Calculations on Rb2SbBr6 in Fm-3m with r²SCAN+rVV10 yield a nearest neighbours (Sb–Br) of 2.68 Å and a nearest neighbours (Rb–Br) of 3.75 Å. Calculations on NbVAu in Fmm2 with r2SCAN yield a nearest neighbours (Au–Au) of 2.74 Å, a nearest neighbours (Nb–Nb) of 2.74 Å and a nearest neighbours (V–V) of 2.74 Å.